Computed values

When In6Ir (P4/mmm) ((001) biaxial strain, ε = -2%) is calculated with mBEEF, the average DOS within approximately ±0.2 eV of the Fermi level is 0.457 states/eV per atom.

When tetragonal IrV is calculated with LDA, the average DOS within approximately ±0.2 eV of the Fermi level is 1.039 states/eV per atom and the average vF is 4.717 10⁵ m/s.

When Al3RuZr2 (R-3m) is calculated with LDA, the average DOS within approximately ±0.2 eV of the Fermi level is 0.846 states/eV per atom.

We ran r²SCAN on AlSc2Ti (Fm-3m) and found that its average DOS within approximately ±0.2 eV of the Fermi level is 0.804 states/eV per atom, its average vF is 2.783 10⁵ m/s, its DOS spin polarization near EF is 1.41 % and its largest atomic spin magnetic moment is 2.086 μ_B.

When Hf3Se2 (I4/mmm) (uniaxial strain ∥ [110]: +1%) is calculated with r2SCAN+D3(BJ), the average DOS within approximately ±0.2 eV of the Fermi level is 0.296 states/eV per atom, the strain energy per atom is 1.803 meV atom⁻¹ and the axial stress under uniaxial loading (tensile positive) is 2.588 GPa.

When half-Heusler AuMgSn (F-43m) is calculated with MS0, the average DOS within approximately ±0.2 eV of the Fermi level is 0.334 states/eV per atom and the average vF is 10.35 10⁵ m/s.

We ran r²SCAN on Ta3Cu (Pm-3n) (on the lattice of Ta3Au) and found that its average DOS within approximately ±0.2 eV of the Fermi level is 1.450 states/eV per atom.

We ran LDA on As2In5N2P (R3m) ((0001) biaxial strain, ε = +2.4%) and found that its average DOS within approximately ±0.2 eV of the Fermi level is 0.091 states/eV per atom.